According to r2SCAN+rVV10, MoWTe2Se2 in #187 has a nearest-neighbour bond length d(W–Se) of 2.56 Å and a nearest-neighbour bond length d(Mo–Te) of 2.70 Å.